First-principles data

compound; symmetry; method; cV(298 K) [J/g·K]
ErSeI; Pmmn; r2SCAN+rVV10; 0.195
BiScIn₂O₆; R3, #146; r²SCAN; 0.353
BaLaZnNbO₆; P1, #1; r²SCAN; 0.388
BaSc₂F₈; C2/m, #12; r²SCAN; 0.614
chalcopyrite GaAlP₂; -; r²SCAN; 0.530
K₄BaSi₃O₉; Ama2, #40; r²SCAN; 0.607
Ba₅B₄O₁₀F₂; C2/c, #15; r²SCAN; 0.402
C₄H₁₄F₂N₂O₁₀P₂U₂; P1̄, #2; r2SCAN+rVV10; 0.499
TiFeIrAl; F4̄3m, #216; r²SCAN; 0.271
MgFeCrO₄; P4₁22, #91; r2SCAN+U; 0.653
Sr6P3N; R-3; r2SCAN+rVV10; 0.371
BaPd2O3; I41/amd; r²SCAN; 0.305